First-principles data

| compound | symmetry | case | method | remark | result | lab value |
|---|---|---|---|---|---|---|
| protactinium chromium silicide Pa₂CrSi₂ | C2/m | - | r²SCAN | - | cell volume per atom 19.4 Å³/atom | - |
| Ba2Mg3O5 | Pmmm | - | r²SCAN | - | ρ_calc 5.07 g/cm³; E_hull (compound itself excluded from the hull) 45 meV per atom; cohesive energy (E_coh) 5.18 eV/atom | - |
| Na4CdOF4 | I4/mmm | (114) surface | r²SCAN | - | surface energy γ 0.51 J m-2 | - |
| V₂OS₃ | Pm | - | r2SCAN+rVV10 | - | cell volume per atom 15.4 Å³/atom | - |
| InAlSe₂S | C2/m | - | r2SCAN+rVV10 | - | cell volume per atom 24.1 Å³/atom | - |
| potassium tantalum molybdenum oxide KTaMoO₆ | P4bm | - | r2SCAN+rVV10 | - | cell volume per atom 13.4 Å³/atom | - |
| La-Al compound LaAl₂ | Cmmm | - | r²SCAN | - | E_form -0.51 eV/atom | LaAl2 (Fd-3m): formation enthalpy = -36 kcal/mol (298 K) |
| MgB4 | Pnma | - | diffusion Monte Carlo on cohesion (with LDA's fixed nodes) | - | atomisation energy per atom calculated with diffusion QMC 5.28 eV/atom | - |
| LiLaY₂TiO₇(112) slab | P2₁ | - | r²SCAN | - | surface energy γ 0.94 J m-2 | - |
| KSbTe₂(100) slab | C2/c | - | r2SCAN+rVV10 | perhaps lowered by a distortion | surface energy γ 0.26 J m-2 | - |
| Mn-Cu-Ga compound Mn₂Cu₃Ga | P3̄m1 | - | r²SCAN | - | cell volume per atom 13.1 Å³/atom | - |
| Sr2PbTiO6 | P21/c | - | r²SCAN | - | ρ_calc 6.59 g/cm³; E_hull (compound itself excluded from the hull) 33 meV per atom; cohesive energy (E_coh) 5.47 eV/atom | - |
| CuGe3 | R-3m | - | r²SCAN | - | calculated Eg 0.00 eV | - |
| Tl4SnS3 | P21/c | - | r2SCAN+rVV10 | - | E_form -0.41 eV/atom | - |
| manganese silicide Mn₄Si | Pm3̄m | - | r²SCAN | - | magnetic moment per atom 1.18 μB/atom | - |
| BiSbS | P3m1 | - | r2SCAN+rVV10 | - | magnetic moment per atom 0.00 μB/atom | - |
| indium aluminum niobium selenide InAlNbSe₅ | P1 | - | r2SCAN+rVV10 | - | maximum on-site magnetic moment 0.59 Bohr magnetons; volume magnetization μ0M 0.00 T; energy advantage of parallel spin alignment over the best alternative arrangement -13 meV per magnetic atom | - |
| indium niobium oxide InNb₃O₆ | P1 | - | r²SCAN | - | cell volume per atom 13.8 Å³/atom | - |
| Pt₂TiSiS₆ | Cmc2₁ | - | r2SCAN+rVV10 | - | ρ_calc 5.84 g/cm³; E_hull (compound itself excluded from the hull) 49 meV per atom; cohesive energy (E_coh) 4.88 eV/atom | - |
| SrGa2Se4 | I422 | - | r2SCAN+rVV10 | the crystal is unstable | energy released on O₂ uptake 4.68 eV per molecule | - |
| Ti5MoAl2 | P-4m2 | - | GGA-PBEsol | - | cell volume per atom 15.9 Å³/atom | - |
| IrPtSnSiSb | P2₁ | - | r2SCAN+rVV10 | - | cell volume per atom 19.2 Å³/atom | - |
| lithium cadmium tin germanide Li₂CdSnGe | Imma | (101) face | r²SCAN | - | work function 3.94 eV | - |
| MnFe4N5 | Imm2 | - | r²SCAN | - | cell volume per atom 10.9 Å³/atom | - |
| copper hafnium oxide Cu₂HfO₄ | P1̄ | - | r²SCAN | - | cell volume per atom 10.9 Å³/atom | - |
| lithium bismuth mercury sulfide LiBiHg₄S₃ | P4̄3m | - | r2SCAN+rVV10 | - | cell volume per atom 26.9 Å³/atom | - |
| Co₅SiP₂ | I4̄m2 | - | r2SCAN+rVV10 | - | magnetic moment per atom 0.00 μB/atom | - |
| Li2HgSnTe4 | Pmn21 | (010) surface | r2SCAN+rVV10 | - | IP 5.39 eV | - |
| B2 ScIr | - | - | r²SCAN | - | ρ_calc 11.89 g/cm³; E_hull (compound itself excluded from the hull) -122 meV per atom; cohesive energy (E_coh) 6.68 eV/atom; N(EF) 0.18 per eV per atom | - |
| V-Mn-Co compound V₄MnCo₃ | Im3̄m | - | r²SCAN | - | cell volume per atom 12.0 Å³/atom | - |
| InGeO | P4₂/mcm | - | r²SCAN | - | calculated Eg 1.57 eV | - |
| tetragonal WSi₂ | I4/mmm | partner: TiN(001) | r²SCAN | - | r²SCAN work of adhesion Wad with TiN(001) 2.87 J m-2 | - |